Calculations on tetrakis(dimethylamido)hafnium adsorbed on a full inhibitor layer of trimethoxy(propyl)silane (bound by Si(nPr)(OMe)3 → SiC5H13O2* + CH3O*; 1.3 per nm²), less one molecule per cell, on clean C54-TiSi2(001) surface (1.57 nm² supercell) with transition-state theory on r²SCAN+rVV10 (remark: not checked against measurements; the slab has a lower form; with estimated vibrations) yield an Arrhenius activation energy of molecular desorption at 250 °C of 3.40 eV, a lg(A/s⁻¹) for desorption of the undissociated molecule, T = 250 °C of 24.1, a log10 of the rate coefficient for molecular desorption in s⁻¹ at 150 °C of -16.4, a log10 of the rate coefficient for molecular desorption in s⁻¹ at 250 °C of -8.6 and a log10 of the rate coefficient for molecular desorption in s⁻¹ at 350 °C of -3.4.
With optB88-vdW//r²SCAN+rVV10, we obtain for the reaction HfCl4 → HfCl3* + Cl* on Ru(0001)-(2×2)-O (0.25 ML, hcp sites) (1.01 nm² supercell) (remark: not checked against measurements) a reaction energy before product desorption, relative to the separated reactants, with the surface annealed of -2.25 eV.
Calculations on a defect of charge +2 consisting of holes self-trapped as a peroxide in non-crystalline In2O3 (within a few Å of an O site at EV, original In–O bond distances 2.14/2.21/2.31/2.31 Å) with HSE (remark: a learned potential made the glass; not checked against measurements, and a related check on crystals missed; a single hole may be bound too weakly; one site in one model) yield an effective electron correlation energy (U) of -0.37 eV.
Calculations on the product complex of the gas-phase protolysis Ir(acac)(cod) + CH3OH → Ir(CH3O)(cod) + Hacac (singlet; Hacac: acetylacetone (enol), acac: acetylacetonate, cod: 1,5-cyclooctadiene) with ωB97M-V//ωB97X-D3(BJ) (remark: not checked against measurements) yield an enthalpy relative to the separated reactants at 298 K of 60.0 kJ/mol.